Computed values

At the PBEsol ΔSCF on r2SCAN+rVV10 geometries level, an O atom (in C4H11O3Si; bonded to H and Si) of the adsorbed product of the step O-Si(OEt)3* + H2O → O-Si(OH)(OEt)2* + EtOH (earlier: Si(OEt)4 binds at O-H and loses OEt as EtOH) on hydroxylated monoclinic HfO2 (-111) facet with 2.3 terminal OH and 2.3 μ-OH groups per nm² (coverage 0.76 × 10¹⁴ cm⁻²) (remark: its lab check passed, but had no case like this; the product may have lower forms) shows an O 1s binding energy (referenced to the vacuum level of the adsorbate-free surface, calibrated to one measured line) of 536.97 eV and an O 1s binding energy shift relative to the substrate peak of 1.62 eV.